MS0 gives Sc2Hf2Pd9Pt3 (I4/mmm) (remark: doubtful: it includes the strain energy of another functional's geometry) an energy of mixing from ScHfPt6 and ScHfPd6 in the P4/mmm structure of -9.326 meV/atom.